Q: What does PBEsol give for a (010) film of CoNiSi2 (about 12 Å thick (on the ordered crystal's own axes), with Ir for the outermost Co)?
A: The mean distance to the nearest neighbour is 2.268 Å, the height between the outermost atoms is 10.86 Å and the distance from a replaced site to the nearest atom of the rest of the film is 2.267 Å.

Task: estimate the PBEsol result for the (001) face of Hf3O8Sn [Immm] (6.8 Å thick film).
Answer: mean distance to the nearest neighbour 1.979 Å, distance between the film's outermost nuclei 6.367 Å and shortest distance between two atoms 1.912 Å

Task: estimate the PBE result for the (110) face of rock salt CTi (6.1 Å thick film).
Answer: mean distance to the nearest neighbour 2.031 Å, distance between the film's outermost nuclei 4.460 Å and shortest distance between two atoms 2.009 Å

Q: What does PBE give for the (010) face of ordered Mg0.5Zn0.5O [Cm] (5.0 Å thick film)?
A: The mean distance to the nearest neighbour is 1.919 Å, the distance between the film's outermost nuclei is 3.312 Å and the shortest distance between two atoms is 1.877 Å.